According to HSE06 on r2SCAN geometries, an In atom (bonded to 6 O at 2.04 to 2.59 Å) in amorphous InGaZnO4 with a low mass density of 5.53 g cm⁻³ (defect-free, melt-quenched sample 4) (remark: such values missed their lab check, which had only other elements; a learned potential made the glass) has a C_Q (e²qQ/h) of ¹¹⁵In of -417 MHz.